- In6 O12 Te1 (space group #148), (21-34) surface, O-terminated, with In6TeO10 beneath, from the bulk band edges: DFT-HSE06 IP 7.59 eV
- åkermanite-type Sr2CoSi2O7, (110) surface, Sr-terminated, with 2 O beneath, from the bulk band edges: DFT-HSE06 IP 4.75 eV
- KTl2ReBr8 (space group P2/m): r2SCAN+rVV10 d_NN(Re–Br) 2.47 angstrom, d_NN(Tl–Br) 3.00 angstrom, d_NN(K–Br) 3.32 angstrom
- wurtzite ZnO, copper in an interstitial position: DD-RSH-CAM (1+/2+) defect level above the top of the valence band 2.73 eV, (1+/2+) defect level below the bottom of the conduction band 1.19 eV, (0/1+) defect level above the top of the valence band 3.89 eV, (0/1+) defect level below the bottom of the conduction band 0.03 eV
- O24 P6 V4 Zn3 (space group #2), (010) surface, terminated by O (out of VO3), with VO2 (out of VO3) and P beneath, from the bulk band edges: DFT-HSE06 conduction band minimum below the vacuum level 3.85 eV
- Cu1 Ni1 Sr2 (space group #194): r2SCAN+rVV10 energy cost of exfoliation per unit area (ΔE_exf) 47.4 meV/Å², energy per atom required to isolate a layer from the bulk 178 meV/atom, exfoliation energy for a more favorable stacking order 47.7 meV/Å², density of states D(E_F) of the free-standing layer 0.66 per eV per atom, single-layer work function Φ 2.84 eV
- Cd2ZnTe2Se (space group Cmc21), Li on Zn's site: DD-RSH-CAM (1-/0) defect level above the top of the valence band 0.06 eV, (1-/0) defect level below the bottom of the conduction band 2.14 eV
- SrAt2 (space group P-3m1): r2SCAN+rVV10 energy cost of exfoliation per unit area (ΔE_exf) 10.5 meV/Å², energy per atom required to isolate a layer from the bulk 70 meV/atom, single-layer ionization energy (IE) 6.63 eV
- Au1 Ba1 La1 S2 Se1 (space group #63), fluorine at the selenium position, in the growth environment that most promotes this defect: r2SCAN+rVV10 with HSE06 band edges defect formation energy at the valence band maximum (q = +1) 0.70 eV, defect formation energy at the valence band maximum (q = 0) 2.31 eV, defect formation energy at the valence band maximum (q = -1) 3.41 eV
- Cu2MgGeTe4 (space group I-42m), Al on Mg's site: DFT-HSE06 (0/1+) defect level above the top of the valence band 0.85 eV, (0/1+) defect level below the bottom of the conduction band 0.03 eV
- Ag1 Bi3 Te5 (space group #12), missing tellurium atom, atomic position 4i: 0.34, 0, 0.76: r2SCAN+rVV10 with HSE06 band edges (remark: further charges may be stable) (0/2+) defect level above the top of the valence band 0.15 eV, (0/2+) defect level below the bottom of the conduction band 0.45 eV
- Ba1 Ge4 O9 (space group #150), missing germanium atom, 6g site at (0.15, 0.66, 0.59), under growth conditions most favorable to the defect: r2SCAN with HSE06 band edges (remark: The perfect crystal gains by a distortion that a defect or a carrier set off in another calculation, so it is probably unstable at 0 K, and these numbers are for the undistorted form) defect formation energy at the valence band maximum (q = -3) 14.49 eV, defect formation energy at the valence band maximum (q = -4) 18.18 eV